Calculated properties

With PBE0-1/3, we obtain for Zn$_{6}$S$_{3}$Se$_{2}$Te (R3m) a calculated E$_{g}$^dir of 2.484 eV. Calculations on Al$_{3}$GaS$_{4}$Se$_{2}$ (Cm) with DFT (PBEsol) yield a formation enthalpy of -0.9 eV/atom. Calculations on TaTi2SiC4 (P3m1) with HSE06 hybrid DFT yield a mean atomic volume of 13 Å³/atom. Calculations on Cs2TiF4Cl2 (C2/m) (at 3 GPa) with BEEF-vdW (remark: without LO-TO splitting) yield an ω$_{max}$(Γ) of 564 1/cm.